CuAl$_3$P$_2$Se$_2$ in P-4m2, -1% biaxial strain in the (001) plane / M06-SX / computed bandgap energy 2.11 eV
NaIn3P2Se2 in P-4m2 / r2SCAN+D3(BJ) / computed bandgap energy 1.23 eV